First-principles data

Compound, Symmetry, System, Theory, Remark, Result, measured
BeSiN2, P212121, -, DFT-r2SCAN, -, net magnetic moment μ 0.00 μB/atom, -
Be3Te4Zn, "I-42m, No. 121", -, DFT-r2SCAN, -, G-modulus 37 GPa; Young's modulus 91 GPa, -
Fe2GeSi, P4/mmm, "neutral Fe vacancy, Fe-rich", DFT-r2SCAN, -, E_form 0.30 eV, -
AuGe7O48V16, "P1, No. 1", -, r²SCAN+U, -, V/N 10.3 Å³/atom, -
Zr7Ni8Sb8, F-43m, -, DFT-r2SCAN, -, V/N 19.5 Å³/atom, -
C16Hf20ISb8, "P-3m1, No. 164", -, r²SCAN+rVV10, -, V/N 18.0 Å³/atom, -
YSc7O12, C2/c, (111) surface, DFT-r2SCAN, -, valence band maximum below the vacuum level 6.24 eV, -
Sr2IrAl, R3m, -, r²SCAN+rVV10, -, G-modulus 10 GPa; Young's modulus 27 GPa, -
Ga3STe2, "Cmcm, No. 63", -, optB86b-vdW, -, volumetric mass density 4.93 g/cc; decomposition energy (negative if stable) 18 meV per atom, -
BaLa2O4, "Pnma, No. 62", -, DFT-HSE06, -, computed E_g (direct) 4.61 eV; bandgap calculated with spin–orbit coupling (SOC) 4.51 eV, -
Al2Te3, Cc, -, DFT-HSE06, -, computed E_g (direct) 2.31 eV; volumetric mass density 4.47 g/cc; decomposition energy (negative if stable) 19 meV per atom, "Al2Te3 (hexagonal): density = 4.5 g/cm³ (298 K); Al2Te3 (hexagonal, P63mc): band gap = 2.2 eV"
6H-BaO3Tc, "P63/mmc, No. 194", (21-30)-oriented surface, DFT-r2SCAN, -, E_surf 1.34 J m-2, -
AlAs12In14Sb3, "I-4, No. 82", (316)-oriented surface, DFT-r2SCAN, -, E_surf 0.55 J m-2, -
Au2Br2Cl28Na8Te5, "P-1, No. 2", -, r²SCAN+rVV10, -, bulk modulus B_0 13 GPa, -
BeCMg, "P4/nmm, No. 129", -, r²SCAN+rVV10, -, V/N 9.0 Å³/atom, -
SrIr2, Fd-3m, -, "r²SCAN, from the Fermi surface", -, mean plasma frequency 3.58 eV, -
Ag2Ir3O9, I23, -, DFT-r2SCAN, the magnetic order is undecided, net magnetic moment μ 0.00 μB/atom, -
CaCoSi2, "R-3m, No. 166", -, DFT-r2SCAN, -, maximum local magnetic moment 0.74 μ_B; volume magnetization μ_0M 0.14 T; absolute value of the spin polarization at E_F 41 %; E(lowest non-FM order) − E(FM) 23 meV per magnetic atom, -
Hf2N8Sr3Ta2, "C2/m, No. 12", (100)-oriented surface, DFT-r2SCAN, -, E_surf 0.86 J m-2, -
Cu5Be2B5Te12, I-4, -, r²SCAN+rVV10, -, computed energy band gap 1.25 eV, -
AsK2Mg2P, "Pmna, No. 53", -, DFT-HSE06, -, net magnetic moment μ 0.00 μB/atom, -
warwickite BMgO4Sc, -, -, DFT-r2SCAN, -, heat of formation -3.19 eV per atom, -
O6Rb2SrV2, "I4/mmm, No. 139", -, DFT-r2SCAN, -, computed energy band gap 0.23 eV, -
Al4Cs2P6Si, "P-4m2, No. 115", -, DFT-r2SCAN, -, volumetric mass density 3.11 g/cc; decomposition energy (negative if stable) 172 meV per atom; cohesive energy per atom 3.66 eV per atom, -